Simulation summary

We ran LAK on r²SCAN geometries on a Ga atom (bonded to 4 O; 3.30 Å from the defect) at interstitial H (charge -1; as a hydroxyl; nearest metals Ga at 2.6 Å, Ga at 2.6 Å, In at 2.6 Å, Ga at 2.6 Å and In at 2.7 Å) in amorphous mixed oxide of indium, gallium and zinc in the atomic proportions 3:2:1 (remark: such values missed their lab check; a learned potential made the glass; it may ionize in a larger cell; metals trap two of the electrons, and in HSE06 such forms are almost never as stable as charge +1) and found that its quadrupole interaction constant C_Q of the ⁷¹Ga nucleus is -19.7 MHz.
We ran HSE06 on r²SCAN geometries on a Ga atom (bonded to 4 O; 2.88 Å from the defect) at interstitial H (charge +1; as a hydroxyl; nearest metals Ga at 2.4 Å, Ga at 2.5 Å, In at 2.6 Å, Ga at 2.9 Å and In at 3.3 Å) in In-Ga-O in the amorphous phase (In:Ga at. ratio 1:2) (remark: such values missed their lab check; a learned potential made the glass; includes a lasting rearrangement of the glass) and found that its quadrupole interaction constant C_Q of the ⁷¹Ga nucleus is 18.3 MHz.
We ran DFT-r2SCAN on a Ga atom (bonded to 5 O; 3.47 Å from the defect) at an O vacancy holding one H (charge -1; as H on metal; the missing O was bonded to 1 In and 2 Ga; nearest metals Ga at 1.3 Å, Ga at 2.0 Å, In at 2.2 Å, Ga at 3.5 Å and Ga at 3.6 Å) in In-Ga-O in the amorphous phase (In:Ga at. ratio 1:5) (remark: such values missed their lab check; a learned potential made the glass; metals trap two of the electrons, and in HSE06 such forms are almost never as stable as charge +1) and found that its quadrupole interaction constant C_Q of the ⁷¹Ga nucleus is 10.9 MHz and its quadrupolar asymmetry is 0.79.
When a Ga atom (bonded to 4 O; 3.50 Å from the defect) at an O vacancy (charge +2; the missing O was bonded to 1 Ga and 3 Zn; nearest metals Zn at 2.0 Å, Zn at 2.1 Å, Zn at 2.1 Å, Ga at 2.5 Å and Zn at 3.2 Å) in amorphous mixed oxide of indium, gallium and zinc in the atomic proportions 1:3:6 is calculated with LAK on r²SCAN geometries (remark: such values missed their lab check; a learned potential made the glass), the quadrupole interaction constant C_Q of the ⁷¹Ga nucleus is 13.3 MHz.
We ran LAK on r²SCAN geometries on a Ga atom (bonded to 4 O and 1 H; to 4 O without the defect; 1.74 Å from the defect) at an O vacancy with two H 2.7 and 4.2 Å away (charge +2; as one H on metal and a hydroxyl; the missing O was bonded to 3 Ga; the metals nearest to the vacant site are Ga at 2.0 Å, Ga at 2.1 Å, Ga at 2.4 Å, Ga at 2.8 Å and Ga at 3.4 Å) in Ga-Zn-O in the amorphous phase (Ga:Zn at. ratio 5:1) (remark: such values missed their lab check; a learned potential made the glass; the sign means little, as η is near 1) and found that its quadrupole interaction constant C_Q of the ⁷¹Ga nucleus is -17.6 MHz.
When a Ga atom (bonded to 4 O; 2.58 Å from the defect) at an O vacancy holding two H (charge +2; as one H on metal and a hydroxyl; the missing O was bonded to 1 In, 1 Ga and 1 Zn; nearest metals Ga at 2.1 Å, Zn at 2.2 Å, In at 2.7 Å, Ga at 2.8 Å and Zn at 3.1 Å) in amorphous mixed oxide of indium, gallium and zinc in the atomic proportions 1:4:1 is calculated with LAK on r²SCAN geometries (remark: such values missed their lab check; a learned potential made the glass), the quadrupole interaction constant C_Q of the ⁷¹Ga nucleus is 22.4 MHz.
We ran HSE06 on r²SCAN geometries on a Ga atom (bonded to 4 O; to 5 O without the defect; 3.86 Å from the defect) at an O vacancy holding two H (charge +2; as one H on metal and a hydroxyl; the missing O was bonded to 3 Ga; nearest metals Ga at 1.9 Å, Ga at 2.3 Å, Ga at 2.5 Å, Ga at 2.7 Å and Ga at 2.9 Å) in amorphous Ga2O3 (remark: such values missed their lab check; a learned potential made the glass) and found that its quadrupole interaction constant C_Q of the ⁷¹Ga nucleus is 16.6 MHz.
We ran LAK on r²SCAN geometries on a Ga atom (bonded to 4 O; to 5 O without the defect; 2.42 Å from the defect) at an O vacancy (charge +2; the missing O was bonded to 3 In and 1 Ga; nearest metals In at 2.3 Å, Ga at 2.4 Å, In at 2.5 Å, In at 3.2 Å and Ga at 3.5 Å) in In-Ga-O in the amorphous phase (In:Ga at. ratio 2:1) (remark: such values missed their lab check; a learned potential made the glass) and found that its quadrupole interaction constant C_Q of the ⁷¹Ga nucleus is 20.1 MHz.
We ran LAK on r²SCAN geometries on a Ga atom (bonded to 4 O; 3.90 Å from the defect) at interstitial H (charge +1; as a hydroxyl; nearest metals Zn at 2.3 Å, Ga at 2.4 Å, Ga at 2.9 Å, Zn at 3.0 Å and Ga at 3.1 Å) in Ga-Zn-O in the amorphous phase (Ga:Zn at. ratio 2:1) (remark: such values missed their lab check; a learned potential made the glass; includes a lasting rearrangement of the glass) and found that its quadrupole interaction constant C_Q of the ⁷¹Ga nucleus is 22.6 MHz.
When a Ga atom (with a share of the trapped electrons; neighbours O at 1.96, 2.00, 2.03 and 2.22 Å; nearest metal Ga at 2.48 Å; 1.63 Å from the defect) at an O vacancy holding one H (charge -1; as H on metal; the missing O was bonded to 1 In, 2 Ga and 1 Zn; nearest metals Ga at 1.6 Å, Ga at 1.6 Å, Zn at 2.1 Å, In at 2.1 Å and In at 3.7 Å) in amorphous In-Ga-Zn oxide (In:Ga:Zn = 2:1:1) is calculated with LAK on r²SCAN geometries (remark: such values missed their lab check; a learned potential made the glass; it may ionize in a larger cell; metals trap two of the electrons, and in HSE06 such forms are almost never as stable as charge +1), the quadrupole interaction constant C_Q of the ⁷¹Ga nucleus is 18.8 MHz and the quadrupolar asymmetry is 0.61.
We ran HSE06 on r²SCAN geometries on a Ga atom (bonded to 5 O; 3.65 Å from the defect) at an O vacancy holding two H (charge +2; as one H on metal and a hydroxyl; the missing O was bonded to 1 In, 2 Ga and 1 Zn; nearest metals Ga at 1.8 Å, Ga at 2.3 Å, In at 2.4 Å, Zn at 2.8 Å and Ga at 3.4 Å) in amorphous mixed oxide of indium, gallium and zinc in the atomic proportions 2:3:1 (remark: such values missed their lab check; a learned potential made the glass) and found that its quadrupole interaction constant C_Q of the ⁷¹Ga nucleus is 10.4 MHz.
We ran DFT-r2SCAN on a Ga atom (bonded to 4 O at 1.80 to 1.87 Å) (the higher in coupling of 2 such) in Ga-Zn-O in the amorphous phase (Ga:Zn at. ratio 1:1) (undefected host, quenched structure no. 7) (remark: such values missed their lab check; a learned potential made the glass) and found that its quadrupole interaction constant C_Q of the ⁷¹Ga nucleus is -11.9 MHz and its quadrupolar asymmetry is 0.54.